DFT results

r²SCAN+rVV10 gives HfTi2GeO8 in Cmmm an E_form of -3.1 eV atom⁻¹.
SCAN predicts that InSnO₃ in P3̄1m, no. 162 (remark: doubtful: it includes the strain energy of another functional's geometry) has an E_form of -1.6 eV atom⁻¹.
PBEsol predicts that CsCuC₂ in P4/mmm, no. 123 has an E_form of 0.4 eV atom⁻¹.
r2SCAN predicts that SrPtAl2 in R-3m has an E_form of -0.8 eV atom⁻¹.
AM05 gives Sn₅SSe₂Te₂ in R3m, no. 160 (remark: doubtful: it includes the strain energy of another functional's geometry) an E_form of -0.3 eV atom⁻¹.
r2SCAN predicts that Sn₃GeO₈ in P4̄m2, no. 115 has an E_form of -1.7 eV atom⁻¹.
TM gives V₅Al in Cmmm, no. 65 an E_form of -0.1 eV atom⁻¹.
LDA predicts that In₄SnO₈ in C2/m, no. 12 (remark: doubtful: it includes the strain energy of another functional's geometry) has an E_form of -1.9 eV atom⁻¹.
PBEsol predicts that CaZrP₂O₈ in C2/m, no. 12 has an E_form of -2.9 eV atom⁻¹.
SCAN predicts that InB₃As₄ in P4̄m2, no. 115 (remark: doubtful: it includes the strain energy of another functional's geometry) has an E_form of 0.1 eV atom⁻¹.
r2SCAN predicts that ZrTaTi₂Ge₂ in P4mm, no. 99 has an E_form of -0.6 eV atom⁻¹.
r²SCAN+SOC predicts that AlTlBi₂ in I4̄2d, no. 122 has an E_form of 0.1 eV atom⁻¹.
HSE06 predicts that IrRhCuGa in F-43m has an E_form of -0.4 eV atom⁻¹.
vdW-DF2 predicts that Sr₂MgN₆C₆O₆ in R3̄, no. 148 has an E_form of -1.4 eV atom⁻¹.
WC gives CaGa₂As₂ in R3̄m, no. 166 an E_form of -0.7 eV atom⁻¹.
LAK gives TaRu5 in P-62m an E_form of -0.1 eV atom⁻¹.